Computed values

At the r²SCAN level, a (1 0 0)-oriented Sr2Zn7 surface (Cmcm, orthorhombic) shows a surface energy of 0.59 J/m2.
At the r²SCAN level, the (0001) surface of Ti2Al4C5 (R-3m) shows a surface energy of 1.12 J/m2.
According to r2SCAN+rVV10, the (310) surface of LaCu2In2 (C2/m) has a surface energy of 1.04 J/m2.
At the r²SCAN level, a (1 0 3)-oriented chalcopyrite MgSnAs2 surface shows a surface energy of 0.73 J/m2.
At the r²SCAN level, a (0 0 1)-oriented potassium perbromate surface (Pnma, orthorhombic) shows a surface energy of 0.15 J/m2.
According to r2SCAN+rVV10, a (1 3 1)-oriented Sr6Bi3O surface (Cmc21, orthorhombic) has a surface energy of 0.51 J/m2.
According to r²SCAN, a (2 1 -1)-oriented LaY7O12 surface (C2/c, monoclinic) has a surface energy of 1.00 J/m2.
At the r²SCAN level, a (1 1 0)-oriented ordered Cd0.2Zn0.8O surface (Cmc21, orthorhombic) shows a surface energy of 1.09 J/m2.
According to r²SCAN, a (0 2 1)-oriented YPb2 surface (Cmcm, orthorhombic) has a surface energy of 0.74 J/m2.
At the r2SCAN+rVV10 level, the (110) surface of Cd3ZnSe4 (I-42m) shows a surface energy of 0.49 J/m2.
According to r²SCAN, a (1 0 3)-oriented Ac2AuO2 surface (I4/mmm, tetragonal) has a surface energy of 0.64 J/m2.
According to r²SCAN, a (1 2 3)-oriented Tb3Ag3Ga8 surface (Immm, orthorhombic) has a surface energy of 1.06 J/m2.
According to r²SCAN, a (1 1 2)-oriented Y4Al4O11 surface (P1, triclinic) (remark: may be polar) has a surface energy of 1.57 J/m2.
At the r2SCAN+rVV10 level, a (1 0 5)-oriented Y3Se2S surface (Immm, orthorhombic) shows a surface energy of 0.89 J/m2.
At the r²SCAN level, a (0 1 0) slab of larnite (dicalcium silicate) shows a surface energy of 1.00 J/m2.
According to r²SCAN, a (0 1 0)-oriented Sr2Ge3 surface (Cmcm, orthorhombic) has a surface energy of 0.40 J/m2.